rVV10 predicts that Zr2TiS2Se4 (space group P3m1) (-2% biaxial strain in the (0001) plane) has a theoretical band gap Eg of 0.00 eV.
optPBE-vdW predicts that SnGa₃Zn₄Sr₂ (space group P4̄m2, #115) (ε_biax = +1.2% in the (110) plane) has a theoretical band gap Eg of 0.00 eV.